Simulation summary

Formula & Symmetry & System & Theory & Median free path (heat carriers) [nm] & Median speed (heat carriers) [km/s] & Median lifetime (heat carriers) [ps] \\
\hline
Fe$_4$BaO$_7$ & P6$_3$/m & 600 K & r2SCAN+U & 16 & 3.0 & 5.8 \\
FeLi$_2$F$_5$ & C2/c & 300 K & r2SCAN+U & 7.1 & 2.6 & 2.0 \\